When defect complex of an oxygen vacancy and an added hydrogen atom near the a-Al2O3/a-InGaZn4O7 heterointerface (within non-crystalline Al2O3, 0.4 Å from interface no. 2) is calculated with r2SCAN meta-GGA (remark: one site in one model; shallow levels aren't counted; the passivant doesn't stay bonded at the defect; a nearby site is lower; a lower state of another sort isn't counted; includes a wider rearrangement of the stack), the lowest-formation-energy charge state across the whole amorphous InGaZn4O7 band gap is 3 e. When defect complex of an oxygen vacancy and an added chlorine atom near the a-HfO2/a-InGaZn4O7 heterointerface (within non-crystalline HfO2, 0.2 Å from interface no. 1) is calculated with r2SCAN meta-GGA (remark: one site in one model; shallow levels aren't counted), the lowest-formation-energy charge state across the whole amorphous InGaZn4O7 band gap is 1 e.